Simulation summary

At the DFT (r2SCAN) level, Y4Rh [Pm] shows a net magnetization of 0.2 μB/atom.